Simulation summary

cubic TiN(100)/orthorhombic AlGaN2(010) [wurtzite (10-10)] stack | r²SCAN+rVV10 (remark: this method failed a lab check: work of separation) | W_sep: 1.49 J m⁻²